Task: estimate the GLLB-SC result for cubic BaTiO3 (No. 221) (under +2.25% shear between [001] and [110]).
Answer: me* 0.78 m0
In experiments on BaTiO3 (P4mm), the electron mass is 6.5 m_e (n-type).